First-principles data

K2TaNbO6 in P4/mmm, Zr_Ta, 1 of 4 replaced
functional: DFT (PBEsol)
cell parameter a: 4.009 angstrom
cell parameter along the c axis: 8.021 angstrom
mean dopant-site bond length (CN = 6): 2.076 angstrom
relative variation of the volume per atom: 1.762 %

Sn9Si3O16 in C222, neutral Sn vacancy (site 2 of 3), 28-atom cell
functional: r2SCAN meta-GGA
mean radial displacement of the defect's first coordination shell (positive outward): 0.128 angstrom
maximum host-atom displacement: 0.351 angstrom